Computed values

| Crystal | Symmetry | Method | ΔE_coh (AFQMC − DFT) [eV/atom] |
|---|---|---|---|
| Mg3NF3 | No. 221 | AFQMC on cohesion (against r2SCAN) | -0.04 |
| AgGaTe2 | I-42d | AFQMC on cohesion (against r2SCAN+rVV10) | -0.12 |
| CdIn2GeN4 | No. 121 | AFQMC on cohesion (against r2SCAN) | 0.12 |
| MgGa2S4 | I-4 | AFQMC on cohesion (against r2SCAN+rVV10) | -0.05 |
| RaSrNBr | No. 166 | AFQMC on cohesion (against r2SCAN+rVV10) | -0.17 |
| AgMg2GaTe4 | I-42m | AFQMC on cohesion (against r2SCAN) | 0.04 |
| antiperovskite Ca3BiN | - | AFQMC on cohesion (against r2SCAN) | -0.19 |
| Sr3Sc2O6 | No. 139 | AFQMC on cohesion (against r2SCAN) | -0.14 |
| SbSiTe3 | No. 148 | AFQMC on cohesion (against r2SCAN+rVV10) | -0.09 |
| Ge | - | AFQMC on cohesion (against r2SCAN+rVV10) | -0.04 |
| CuAl2AsSe2 | I-4m2 | AFQMC on cohesion (against r2SCAN) | 0.03 |
| SrZrN2 | No. 141 | AFQMC on cohesion (against r2SCAN) | 0.06 |
| AlSiCN | No. 31 | AFQMC on cohesion (against r2SCAN) | 0.03 |
| vacancy-ordered double perovskite Cs2SnCl6 | - | AFQMC on cohesion (against r2SCAN+rVV10) | -0.03 |
| InP | - | AFQMC on cohesion (against r2SCAN) | 0.12 |
| MgP2 | No. 33 | AFQMC on cohesion (against r2SCAN) | 0.02 |
| orthorhombic KSCN | - | AFQMC on cohesion (against r2SCAN) | 0.02 |
| zinc blende ZnS | - | AFQMC on cohesion (against r2SCAN+rVV10) | -0.14 |
| S | No. 148 | AFQMC on cohesion (against r2SCAN+rVV10) | -0.05 |
| Cs2PbCl6 | No. 225 | AFQMC on cohesion (against r2SCAN+rVV10) | -0.01 |
| K2MgGeSe4 | No. 121 | AFQMC on cohesion (against r2SCAN+rVV10) | -0.09 |
| Mg2ZnP2 | No. 156 | AFQMC on cohesion (against r2SCAN) | -0.02 |
| SrSiN2 | No. 64 | AFQMC on cohesion (against r2SCAN) | 0.00 |
| NaCaAsO4 | No. 63 | AFQMC on cohesion (against r2SCAN) | -0.01 |
| K3I2Br | No. 164 | AFQMC on cohesion (against r2SCAN) | 0.10 |
| AgMg2InTe4 | No. 121 | AFQMC on cohesion (against r2SCAN) | 0.04 |
| cristobalite-type BPO4 | No. 82 | AFQMC on cohesion (against r2SCAN) | -0.05 |
| AlSiSe | No. 166 | AFQMC on cohesion (against r2SCAN) | 0.09 |
| Li2HgGeSe4 | No. 121 | AFQMC on cohesion (against r2SCAN) | 0.09 |
| Ba4Bi2O | I4/mmm | AFQMC on cohesion (against r2SCAN+rVV10) | -0.29 |
| Sr3CaO4 | Pm-3m | AFQMC on cohesion (against r2SCAN) | -0.08 |
| Ba2(O2)F2 | No. 12 | AFQMC on cohesion (against r2SCAN) | -0.08 |